compound, space group, system, method, remark, result, experimental value
W3Ta, P4/mmm, -, LDA, -, electronic density of states near the Fermi level (within about 0.2 eV) 0.369 states/eV per atom; mean carrier speed at the Fermi energy 8.076 10⁵ m/s, -
NiAs-type vanadium phosphide, -, starting from the NiAs-type structure, PBEsol, -, electronic density of states near the Fermi level (within about 0.2 eV) 0.604 states/eV per atom; ω_p (basal plane) 2.933 eV; (ρλ)_avg over directions 14.52 10⁻¹⁶ Ω m²; (ρλ)_ab 15.59 10⁻¹⁶ Ω m²; ρ_0λ along c 12.77 10⁻¹⁶ Ω m², -
tetragonal Zn2Rh2CaB, No. 123, -, OFR2, -, electronic density of states near the Fermi level (within about 0.2 eV) 0.359 states/eV per atom, -
hexagonal SnCu3, No. 194, "+2% biaxial strain in (0001), no Poisson relaxation", LDA, -, electronic density of states near the Fermi level (within about 0.2 eV) 0.282 states/eV per atom; strain-induced change in total energy 9.087 meV atom⁻¹; average in-plane stress (tensile positive) 5.117 GPa, -
trigonal Mn2CaAs2, No. 164, +1% (0001) biaxial strain, r2SCAN+SOC, not the ground state, electronic density of states near the Fermi level (within about 0.2 eV) 0.267 states/eV per atom; maximum local spin moment 4.380 μ_B; maximum on-site orbital magnetic moment (absolute value) 0.006 μ_B, -
orthorhombic palladium ditelluride, No. 58, -, r²SCAN, -, electronic density of states near the Fermi level (within about 0.2 eV) 0.517 states/eV per atom, -
CrMn2Ga, Fm-3m, -1.2% biaxial strain in the (001) plane, r2SCAN+SOC, "doubtful: the run may have ended in a false, metastable or unconverged electronic or spin state", electronic density of states near the Fermi level (within about 0.2 eV) 0.818 states/eV per atom; maximum local spin moment 3.827 μ_B; maximum on-site orbital magnetic moment (absolute value) 0.020 μ_B, -
BAl3PSb3, R3m, -, HSE06, -, electronic density of states near the Fermi level (within about 0.2 eV) 0.060 states/eV per atom, -
Zr2CS, R3m, -, HSE06, "doubtful: the average over energy may be far from the value at the Fermi level itself, and can even change the other way", electronic density of states near the Fermi level (within about 0.2 eV) 0.094 states/eV per atom, -
LuPd2Sn, Fm-3m, +1.5% shear strain between [001] and [110], vdW-DF-cx, -, electronic density of states near the Fermi level (within about 0.2 eV) 0.441 states/eV per atom; mean carrier speed at the Fermi energy 5.752 10⁵ m/s; strain-induced change in total energy 0.662 meV atom⁻¹; shear stress 0.812 GPa, -
trigonal LaCa2S3, No. 164, -, r²SCAN, -, electronic density of states near the Fermi level (within about 0.2 eV) 0.273 states/eV per atom, -
orthorhombic Al4RuTi, No. 38, -, HSE06, -, electronic density of states near the Fermi level (within about 0.2 eV) 0.367 states/eV per atom, -
tetragonal NbHfO4, No. 119, 12 GPa, r²SCAN, -, electronic density of states near the Fermi level (within about 0.2 eV) 0.680 states/eV per atom; intraband plasma frequency ω_p (isotropic average) 2.501 eV; ω_p (basal plane) 2.921 eV; c-axis unscreened plasma energy 1.301 eV; (ρλ)_avg over directions 16.66 10⁻¹⁶ Ω m²; (ρλ)_ab 12.73 10⁻¹⁶ Ω m², -
YPdIn, P-62m, -, PBEsol, -, electronic density of states near the Fermi level (within about 0.2 eV) 0.686 states/eV per atom, -
cubic niobium monoxide, No. 221, -, LDA, -, electronic density of states near the Fermi level (within about 0.2 eV) 0.373 states/eV per atom, -
PbSnZn2Te4, C2/m, -, r2SCAN+SOC, -, electronic density of states near the Fermi level (within about 0.2 eV) 0.228 states/eV per atom, -
orthorhombic VZrB4, No. 71, lattice fixed to that of TaVB4, PBEsol, -, electronic density of states near the Fermi level (within about 0.2 eV) 0.304 states/eV per atom; intraband plasma frequency ω_p (isotropic average) 5.517 eV; (ρλ)_avg over directions 9.916 10⁻¹⁶ Ω m², -
orthorhombic tungsten diphosphide, No. 71, lattice fixed to that of TaP2, HSE06, -, electronic density of states near the Fermi level (within about 0.2 eV) 0.428 states/eV per atom, -
Zn5Ag, P4/mmm, -, SCAN, -, electronic density of states near the Fermi level (within about 0.2 eV) 0.262 states/eV per atom, -
tetragonal CuCaO2, No. 123, under uniaxial strain of -1% in the [100] direction, MS-PBEl, -, electronic density of states near the Fermi level (within about 0.2 eV) 0.172 states/eV per atom; mean carrier speed at the Fermi energy 6.911 10⁵ m/s; strain-induced change in total energy 1.040 meV atom⁻¹; axial stress under uniaxial loading (tensile positive) -2.316 GPa, -
BaCaCdAg, Amm2, -, PBEsol, -, electronic density of states near the Fermi level (within about 0.2 eV) 0.759 states/eV per atom; mean carrier speed at the Fermi energy 3.964 10⁵ m/s; Voigt–Reuss–Hill shear modulus 10.65 GPa; aggregate Young's modulus Y (VRH) 28.04 GPa; intraband plasma frequency ω_p (isotropic average) 3.440 eV; (ρλ)_avg over directions 20.93 10⁻¹⁶ Ω m², -
trigonal NbTa5C3, No. 156, -, PBEsol, -, electronic density of states near the Fermi level (within about 0.2 eV) 0.242 states/eV per atom; Voigt–Reuss–Hill shear modulus 144.2 GPa; aggregate Young's modulus Y (VRH) 366.2 GPa; C11 485.3 GPa; C12 165.2 GPa; C13 145.1 GPa, -
VMn2Al, Fm-3m, -, BLYP, doubtful, electronic density of states near the Fermi level (within about 0.2 eV) 0.950 states/eV per atom; mean carrier speed at the Fermi energy 1.859 10⁵ m/s; spin polarization near the Fermi level -72.17 %; maximum local spin moment 1.773 μ_B, "ordered moment = 1.5 μB (L21, for Mn, 298 K, neutron powder diffraction)"
tetragonal Al4InPt5, No. 123, -, PBEsol, -, electronic density of states near the Fermi level (within about 0.2 eV) 0.301 states/eV per atom, -
cubic CrMoV2, No. 216, +3% (001) biaxial strain, r²SCAN, -, electronic density of states near the Fermi level (within about 0.2 eV) 0.907 states/eV per atom; mean carrier speed at the Fermi energy 4.682 10⁵ m/s; strain-induced change in total energy 27.64 meV atom⁻¹; average in-plane stress (tensile positive) 11.00 GPa, -
tetragonal AuPt2, No. 139, -, HSE06, -, electronic density of states near the Fermi level (within about 0.2 eV) 0.863 states/eV per atom; mean carrier speed at the Fermi energy 4.970 10⁵ m/s, -
rhombohedral InZr2N, No. 166, -, r2SCAN+rVV10, -, electronic density of states near the Fermi level (within about 0.2 eV) 0.429 states/eV per atom; mean carrier speed at the Fermi energy 4.007 10⁵ m/s, -
CV2, P-3m1, +1% uniaxial strain along [0001], HSE06, -, electronic density of states near the Fermi level (within about 0.2 eV) 0.317 states/eV per atom; mean carrier speed at the Fermi energy 2.748 10⁵ m/s; strain-induced change in total energy 1.694 meV atom⁻¹; axial stress under uniaxial loading (tensile positive) 4.827 GPa, -
rhombohedral InPd3Ca2, No. 166, -, HSEsol, -, electronic density of states near the Fermi level (within about 0.2 eV) 0.363 states/eV per atom, -
tetragonal Au4V, No. 139, +3% (001) biaxial strain, HSE06, -, electronic density of states near the Fermi level (within about 0.2 eV) 0.438 states/eV per atom; strain-induced change in total energy 9.667 meV atom⁻¹; average in-plane stress (tensile positive) 3.066 GPa, -
TaW2NbP4, P-6m2, -, WC, -, electronic density of states near the Fermi level (within about 0.2 eV) 0.442 states/eV per atom, -
trigonal Au3Mg2Sb, No. 164, -, HSE06, -, electronic density of states near the Fermi level (within about 0.2 eV) 0.234 states/eV per atom, -